{"formula": "the reaction CH2C(C)CHC* → CH2CCHC* + C* on Ru(0001) precovered with 9.8 O per nm²", "case": "1.02 nm² cell", "xc": "optB88-vdW//rev-vdW-DF2", "remark": "not checked against measurements; the layer rearranges into a higher form than its reference, and a lower one may exist", "ΔE_r (each adsorbed species calculated separately) [eV]": 1.10}
{"formula": "bimolecular surface reaction of MoO2Cl2 and SiH3 adsorbates to MoO2Cl and SiH3Cl adsorbates on the (110) face of molybdenum", "xc": "optB88-vdW//rev-vdW-DF2", "remark": "this method puts whole depositions too far uphill", "ΔE_r (each adsorbed species calculated separately) [eV]": 0.60}